With HSE06, we obtain for TiNb<sub>5</sub>Ga<sub>2</sub>C<sub>2</sub> in Amm2, no. 38 a density of states within about 0.2 eV of the Fermi energy of 0.363 states/eV per atom.
With DD-RSH-CAM, we obtain for monoclinic Rb4TeSSe4 in No. 8 a calculated direct band gap of 2.339 eV.
With LDA, we obtain for CsNa<sub>2</sub>Cl<sub>3</sub> in P-3m1, no. 164 a mean atomic volume of 25.2 A^3/atom.
With HSE06, we obtain for Zr<sub>6</sub>CN<sub>4</sub>O in C2, no. 5 a calculated VBM–CBM gap of 0.00 eV.